Q: What does PET-OMat-S (machine-learned potential) give for HfCu$_3$ (Pm$\bar{3}$m)?
A: The bulk modulus K is 121 GPa.

Q: What does PET-OMAD-S (machine-learned potential) give for Sc6HfZr (Pm) (1 + 1 superlattice)?
A: The bulk modulus K is 57 GPa.

Task: estimate the MACE-MPA-0 (machine-learned potential) result for Sr$_3$Ca$_3$Sn$_2$O (P3m1) ((1+1) SL).
Answer: bulk modulus K 32 GPa

Task: estimate the PBEsol result for SrCaAg$_2$As$_2$ (P$\bar{3}$m1).
Answer: bulk modulus K 59 GPa